Calculated properties

Within optB88-vdW, AgInSe2 (silver indium selenide) (R-3m, #166) is found to have a density of states within about 0.4 eV of the Fermi level of 0.351 states/eV per atom.